DFT results

Calculations on the (101) surface plane of SnAu2 (space group I4/mmm) (17.0 Å slab) with LDA yield a N(E) within ~0.2 eV of EF of 0.343 states/eV per atom.

With PBEsol+DMFT, we obtain for V4GeSiN2 (space group P-6m2) a maximum dynamically screened moment of a d shell in the paramagnetic state of 0.290 μ_B and a largest unscreened (instantaneous) d-shell local moment of 1.844 μ_B.

With HSE06, we obtain for a neutral Sb monovacancy (V_Sb) in In4As3Sb (space group I-42m) (32-atom supercell, referenced to the pure elements) (remark: doubtful: it includes the strain energy of another functional's geometry) a defect formation enthalpy ΔHf of 2.88 eV.

Calculations on CoBaSi2 (space group Pmmn) with PBEsol yield a bulk elastic modulus of 77 GPa.

Calculations on CoRhScSi2 (space group I-4m2) with PBEsol+DMFT yield a maximum dynamically screened moment of a d shell in the paramagnetic state of 0.110 μ_B and a largest unscreened (instantaneous) d-shell local moment of 1.380 μ_B.

With r2SCAN, we obtain for Au3Cu2Pd3 (space group Amm2) a mass density of 14.21 g/cm³, an average nearest-neighbor distance of 2.699 Å, a length of lattice vector a of 3.954 Å, a b-axis lattice constant of 7.731 Å, a unit cell dimension c of 7.932 Å and an average bond length from Cu to its 12 closest atoms of 2.761 Å.

Calculations on an Al-on-Ga substitution (Al_Ga) in Ga2In2P3As (space group Fmm2) (on 1 of 8 sublattice sites) with r2SCAN yield a length of lattice vector a of 8.067 Å, a b-axis lattice constant of 8.098 Å, a unit cell dimension c of 11.52 Å, a mean dopant–neighbour distance over the 4 closest atoms of 2.412 Å and a ΔV/V (per-atom volumes) of 0.025 %.

With r2SCAN, we obtain for a Bi-on-P substitution (Bi_P) in AlCr6P (space group Pm-3) (on 1 of 4 sublattice sites) a N(E) within ~0.4 eV of EF of 0.698 states/eV per atom.

With r2SCAN+D4, we obtain for Cu7Ag (space group Cmmm) a N(E) within ~0.4 eV of EF of 0.278 states/eV per atom.

Calculations on Hf3Cr2N5 (space group I4/mmm) with r2SCAN yield a length of lattice vector a of 3.152 Å, a unit cell dimension c of 21.93 Å, a mass density of 10.82 g/cm³, an average nearest-neighbor distance of 2.139 Å and a shortest interatomic distance of 2.092 Å.

Calculations on Ir6WTa (space group P-6m2) with HSE06 yield a N(E) within ~0.4 eV of EF of 0.340 states/eV per atom.

Calculations on a neutral La-on-Ga antisite (site 2 of 3) in La2Ir3AgGa4 (space group P-4m2) (30-atom cell, from the pure elements) with HSE06 (remark: doubtful: it includes the strain energy of another functional's geometry) yield a defect formation enthalpy ΔHf of 0.71 eV.